Computed values

crystal; space group; case; method; median free path of the heat carriers [nm]; median speed of heat-carrying phonons [km/s]; median τ of heat-carrying phonons [ps]
Rb2TeSe4; C2/m; at 300 K; r2SCAN+rVV10; 9.0; 1.5; 5.6